First-principles data

RPBE//rev-vdW-DF2 run on splitting of surface-bound CoCl2 into surface-bound CoCl and Cl on the Co/Si-terminated (100) face of CoSi already carrying 3.4 N(CH3)2 adsorbates per square nanometer, cell cross-section 1.17 nm^2 (remark: this method puts whole depositions too far uphill) finished: reaction energy (each species adsorbed separately) = -0.73 eV
r²SCAN on HSE06 geometries run on hexagonal La2O3 (space group P-3m1), Zr on La's site next to a vacancy of O, charge -2, spin 3/2, on the O site with 4 La at a mean 2.39 Å, about C3v symmetry, nucleus: O with 4 La at 2.35 to 2.43 Å, 2.39 Å from the atom with the most spin, mean of 6 alike finished: quadrupole coupling eQVzz/h of ¹⁷O = 0.58 MHz, net spin on the atom (in its Voronoi cell) = 0.044 electrons
r²SCAN+rVV10 run on (101) surface of α-cristobalite SiO2 with 4.9 Q³ silanols/nm², band of the rock of CH3 bonded to N (the higher in wavenumber of 2 such; one mode per cell) at the reacting site after the step O-HfCl3* + Me2NNH2 → O-HfCl2(NHNMe2)* + HCl (earlier: HfCl4 binds at O-H and loses Cl as HCl), supercell cross-section 1.6 nm² (remark: the product may have lower forms) finished: share of the named motion in the band = 65 %
PBEsol on HSE06 geometries run on SiO2 on Si(001) under 1.5% biaxial compression, O vacancy (charge 0; 2.7 Å into the amorphous SiO2 from the interface; nearest its centre are Si at 1.2 Å, Si at 1.5 Å and O at 2.2 Å) in a stack (remark: atoms' shifts narrowly missed their lab check; one small model of the interface) finished: initial-state O 1s binding-energy shift caused by the defect (one atom 3.7 Å from the defect's centre, the higher in value of 2 sorts there) = 0.05 eV, initial-state O 1s binding-energy shift caused by the defect (one atom 3.8 Å from the defect's centre) = 0.01 eV, initial-state Si 2p binding-energy shift caused by the defect (one atom 3.8 Å from the defect's centre) = 0.03 eV, initial-state Si 2p binding-energy shift caused by the defect (mean over 2 atoms 3.9 Å from the defect's centre) = 0.01 eV